Within RPBE ΔSCF on r2SCAN+rVV10 geometries, a surface Co atom (bonded to 9 Co, and to Si of the adsorbate; level with the adsorbate-free surface's top heavy atom; one of 2 alike) beside the adsorbed product of the step SiH2Cl* → SiH2* + Cl* (earlier: SiH2Cl2 dissociates at its bond to Cl) on pristine Co(0001) (coverage 1.19 per nm²) (remark: its lab check passed, but had no case like this; the product may have lower forms; about the mean of a spin-split line) is found to have a ΔBE(Co 2p3/2) vs. the substrate peak of -0.08 eV.

A surface Co atom (bonded to 7 Si, and to Cl and Mo of the adsorbate; 0.4 Å below the adsorbate-free surface's top heavy atom) beside reacted MoOCl4 (split into Cl2MoO (on Co and Si), Cl (on Si) and Cl (on Co and Si)) on clean CoSi2(111) with the surface stacking sequence Si/Co/Si (coverage 0.91 per nm²) was studied in PBEsol ΔSCF on r2SCAN+rVV10 geometries (remark: its lab check passed, but had no case like this; other products may be lower), where its ΔBE(Co 2p3/2) vs. the substrate peak equals -0.09 eV.